{"formula": "K2TlAgH4", "sg": "Imm2", "xc": "HSE06", "mean nearest-neighbour (NN) distance of potassium for a coordination number of 3 [Å]": 2.903}